hydroxylated (101) face of α-cristobalite SiO$_{2}$ with 4.9 OH nm⁻² present as single silanols, band of the torsion of OH bonded to Si (one mode per cell) at the reacting site before the step O-HfCl3* + H2S → O-HfCl2(SH)* + HCl (earlier: HfCl4 binds at O-H and loses Cl as HCl), 1.6 nm² cell | PBEsol (remark: not checked against measurements) | infrared intensity I$_{⊥}$ (per cell, field perpendicular to the surface plane) 4.7 km/mol
amorphous InGaZnO$_{4}$ quenched at 3 K/ps, O atom (bonded to 2 In, 1 Ga and 1 Zn; 2.85 Å from the defect) at an O vacancy holding two H (charge 0; as two H on metals; the missing O was bonded to 2 In and 1 Ga; nearest metals Ga at 1.9 Å, In at 2.0 Å, In at 2.5 Å, Zn at 3.1 Å and Ga at 3.4 Å) | r2SCAN (remark: such values missed their lab check; a learned potential made the glass) | ¹⁷O C_Q 4.29 MHz | η (EFG) 0.52